Computed values

formula	space group	case	theory	remark	result	experiment
PtZnAl4	I422	(100) surface, 9.2 Å film	DFT (PBE)	doubtful	density of states within about 0.2 eV of the Fermi level 0.405 states/eV per atom	-
fluorite-type CoSi2	#225	-	PET-OMat-S (machine-learned potential)	-	bulk modulus 178 GPa	CoSi2 (Fm-3m): bulk modulus = 158 GPa (298 K, 660 Å film on Si(100), from fitted C11 and C12, Brillouin scattering)
LaLuTa2O8	#5	point defect Ta_{i}^0, 24-atom supercell, referenced to the pure elements	LAK	doubtful: it includes the strain energy of another functional's geometry	formation energy 6.6 eV	-
GaIn2PAs2	#119	-	PET-OMat-S (machine-learned potential)	-	volume 27 Å³ per atom	-
zinc-blende SiGe	-	(110) face, H-terminated 4.0 Å slab	WC	-	ionization energy 5.0 eV	-
Si3GeC2	#9	(010) face, 15.2 Å thick film	DFT (PBE)	doubtful: it includes the strain energy of another functional's geometry	surface energy 1.3 J/m²	-
Cs2PbCdBr3Cl3	#65	-	PET-OMat-S (machine-learned potential)	-	formation energy -1.5 eV per atom	-
Cd3S2Se	#156	(11-20) face, 6.4 Å thick film	revPBE	doubtful: it includes the strain energy of another functional's geometry	surface energy 0.3 J/m²	-